Calculated properties

Within PBEsol with a finer k-mesh on r2SCAN+rVV10 geometries, a short-circuited W(110)/Hf₀.₅Zr₀.₅O₂(001)/W(110) capacitor with a polar Pca2_1 film (8 cation planes thick, ordered alloy, bcc W strained to fit the film, abrupt single-domain model, polarization counted from cubic fluorite, with 1/2 O removed and 1/2 F added for each outermost cation at its top interface) (remark: not checked against measurements) is found to have a [E(P↑) − E(P↓)]/A of -0.15 J/m².

Within spin-polarized r2SCAN+rVV10 on geometries relaxed without spin, a ferroelectric o-phase (Pca21) Hf₀.₅Zr₀.₅O₂ (001) layer between two grounded Ti-terminated TiN (111) contacts (8 cation planes thick, ordered alloy, rock-salt TiN strained to fit the film, abrupt single-domain model, polarization counted from cubic fluorite, with Ti in place of all the outermost cations at its top interface) (remark: not checked against measurements) is found to have a [E(P↑) − E(P↓)]/A of -0.32 J/m².

Within LDA on r2SCAN+rVV10 geometries, a short-circuited TiN(001)/BaTiO₃(001)/TiN(001) heterostructure with BaTiO₃ in the tetragonal P4mm phase (16 cation planes thick, ending in TiO2 below and BaO above, rock-salt TiN strained to fit the film, abrupt single-domain model) (remark: not checked against measurements; the electrode is strained by up to 6.1%) is found to have a [E(P↑) − E(P↓)]/A of 0.83 J/m².

ferroelectric t-PbTiO₃(001) (P4mm) between (001)-oriented platinum plates with no voltage across them (17 cation planes thick, ending in TiO2, fcc Pt strained to fit the film, abrupt single-domain model, with Sn in place of all the outermost cations at its top interface) was studied in RPBE on r2SCAN+rVV10 geometries (remark: not checked against measurements), where its [E(P↑) − E(P↓)]/A equals -2.62 J/m².

a shorted capacitor of tetragonal (P4mm) PbTiO3 (001) between Pd(001) electrodes (16 cation planes thick, ending in TiO2 below and PbO above, fcc Pd strained to fit the film, abrupt single-domain model) was studied in PBEsol on r2SCAN+rVV10 geometries (remark: not checked against measurements), where its [E(P↑) − E(P↓)]/A equals -0.78 J/m².

Within spin-polarized r2SCAN+rVV10 on geometries relaxed without spin, a shorted capacitor of tetragonal (P4mm) PbTiO3 (001) between RuO2-ended SrRuO3(001) electrodes (17 cation planes thick, ending in PbO, cubic perovskite SrRuO3 strained to fit the film, abrupt single-domain model, with Ba in place of all the outermost cations at its top interface) (remark: not checked against measurements) is found to have a [E(P↑) − E(P↓)]/A of 0.05 J/m².

a short-circuited Mo(110)/Hf₀.₅Zr₀.₅O₂(001)/Mo(110) capacitor with a polar Pca2_1 film (8 cation planes thick, ordered alloy, bcc Mo strained to fit the film, abrupt single-domain model, polarization counted from cubic fluorite, with 1/2 O added for each outermost cation at its top interface) was studied in PBEsol with a finer k-mesh on r2SCAN+rVV10 geometries (remark: not checked against measurements), where its [E(P↑) − E(P↓)]/A equals -0.14 J/m².

a shorted capacitor of tetragonal (P4mm) PbTiO3 (001) between Rh-ended RhAl(001) electrodes (16 cation planes thick, ending in TiO2 below and PbO above, CsCl-type RhAl strained to fit the film, abrupt single-domain model) was studied in RPBE on r2SCAN+rVV10 geometries (remark: not checked against measurements; the electrode is strained by up to 7.8%), where its [E(P↑) − E(P↓)]/A equals -1.87 J/m².

Within spin-polarized r2SCAN+rVV10 on geometries relaxed without spin, a short-circuited TiN(001)/PbTiO₃(001)/TiN(001) heterostructure with PbTiO₃ in the tetragonal P4mm phase (16 cation planes thick, ending in TiO2 below and PbO above, rock-salt TiN strained to fit the film, abrupt single-domain model) (remark: not checked against measurements; the electrode is strained by up to 8.1%) is found to have a [E(P↑) − E(P↓)]/A of 1.89 J/m².